Calculated properties

Compound & Space group & Functional & one-dimensional root-mean-square displacement of tellurium at 298 K from dispersion-corrected r2SCAN [Å] \\
\hline
PbPtTe & P2_13 & r2SCAN+rVV10, harmonic & 0.0765 \\